Within r²SCAN+U, Ni5P6TeO24 (R3) is found to have an incompressibility of 116 GPa.

Within r²SCAN+rVV10, SnN2Se2 (C2/m) is found to have an incompressibility of 18 GPa.